Co2MnTa (space group Fm-3m, no. 225) | HSE06 (remark: doubtful: it includes the strain energy of another functional's geometry) | energy of formation: -0.34 eV per atom
Mg6TlIn3Ga6 (space group C2) | PBEsol | energy of formation: -0.07 eV per atom
SnCu2SSe2 (space group Cmc21, no. 36) | PBEsol | energy of formation: -0.28 eV per atom
CuV6P (space group P3, no. 143) | SevenNet-l3i5 (machine-learned potential) (remark: doubtful: it includes the strain energy of another functional's geometry) | energy of formation: -0.30 eV per atom
SnHf6C (space group R-3, no. 148) | r²SCAN | energy of formation: -0.40 eV per atom
SnGaIr2Ba (space group P4/nmm, no. 129) | PBEsol | energy of formation: -0.42 eV per atom
ZrMn2Ge2 (space group I4/mmm, no. 139) | PET-OMat-S (machine-learned potential) | energy of formation: -0.40 eV per atom
Ta2Na2SeS3 (space group P3m1, no. 156) | PBEsol | energy of formation: -1.19 eV per atom
Sn2Au2CuAg (space group Cmme, no. 67) | r2SCAN+D3(BJ)+SOC (remark: doubtful: it includes the strain energy of another functional's geometry) | energy of formation: -0.05 eV per atom
Mo2WSe4Te2 (space group Cm, no. 8) | PET-OMat-S+D3(BJ) (machine-learned potential) | energy of formation: -0.48 eV per atom
PtPd5Y2Si (space group Cm, no. 8) | r²SCAN | energy of formation: -0.99 eV per atom
WMoGe2Si2 (space group Amm2, no. 38) | PET-OMAD-S (machine-learned potential) | energy of formation: -0.31 eV per atom
Ca3Ba3As4P2 (space group R32, no. 155) | r²SCAN | energy of formation: -1.28 eV per atom
AlIrO4 (space group I41md, no. 109) | HSE06 | energy of formation: -1.65 eV per atom
CrLiCs2Br6 (space group P-3m1, no. 164) | BLYP (remark: doubtful: it includes the strain energy of another functional's geometry) | energy of formation: -1.58 eV per atom
Zn4HgSeTe4 (space group R3m, no. 160) | r2SCAN+SOC (remark: doubtful: it includes the strain energy of another functional's geometry) | energy of formation: -0.51 eV per atom